DFT results

Crystal & System & Method & Remark & Lasting energy change (of the relaxed slab holding the Ar and whatever left it, at rest, over the untouched slab and the free projectile) [eV] \\
\hline
Si(100)-(2×1):F with one F per dimer Si atom & one impact of a neutral 35 eV Ar atom, incident along the normal, on a line that passes 1.31 Å from Si 2.5 Å below the top and 0.63 Å from Si 3.9 Å below the top, slab at 0 K & r2SCAN+rVV10 on r2SCAN geometries & not checked against measurements; one trajectory, not a mean & 5.81 \\